Computed values

Li3Cr3V2S8 [P-3m1, No. 164] (transition: Curie) was studied in r²SCAN+rVV10 fit to orders, where its Curie-Weiss temperature by the fit to orders equals -320 K, its magnon bandwidth by the fit to orders equals 229 meV and its spin-wave stiffness by the fit to orders equals 176 meV Å².

BeCr2O4 [Pnma] was studied in r²SCAN, where its magnetic moment equals 0.00 μB per atom.

Within r²SCAN+D3, BaHfSe3 [Pnma, No. 62] is found to have a density of 6.79 g/cm³ and an energy above competing phases of -31 meV/atom.

Within GW (G0W0@r²SCAN), potassium metazirconate (K2ZrO3) [C2/m, No. 12] (start: r²SCAN) is found to have a calculated band gap of 6.49 eV.

Within r²SCAN, Zr5TiO2 [P2221, No. 17] is found to have a magnetic moment of 0.00 μB per atom.

Within GGA-PBE, Li2BaGeSe4 [I-42m] is found to have a volume of 26.3 Å³ per atom.

Within r²SCAN+U+rVV10, NiAl(OH)6 [P1, No. 1] is found to have a density of 3.37 g/cm³ and an energy above competing phases of 53 meV/atom.

Within r²SCAN+D4, AsN3S20Cl4 [P1, No. 1] is found to have a volume of 27.6 Å³ per atom.

BeFe2(SO4)F4 [Amm2, No. 38] (start: r²SCAN) was studied in G0W0@r²SCAN, where its band gap by G0W0 from r2SCAN equals 4.90 eV, its least direct gap within one spin by G0W0 from r2SCAN equals 4.91 eV, its splitting of the conduction edge between the spins by G0W0 from r2SCAN equals 0.00 eV and its splitting of the valence edge between the spins by G0W0 from r2SCAN equals 0.00 eV.

RbMnO4 [I41/a] was studied in r²SCAN with spin-orbit coupling, where its spin splitting at the valence edge in r2SCAN equals 0.000 meV, its Rashba coefficient of the valence edge in r2SCAN equals 0.00 eV Å, its spin splitting at the conduction edge in r2SCAN equals 0.000 meV, its Rashba coefficient of the conduction edge in r2SCAN equals 0.00 eV Å and its valley splitting of the valence edge in r2SCAN equals 0.000 meV.

Within r²SCAN, Pd2PtAg [R-3m, No. 166] is found to have a largest atomic moment of 0.28 μB, a magnetisation of 0.13 T, a size of the spin polarisation at Fermi level of 16 % and a lead of parallel spins over the best other order of 0.0 meV per magnetic atom.

NaCuMnTe2 [R3m, No. 160] was studied in r²SCAN, where its formation energy equals -0.60 eV per atom.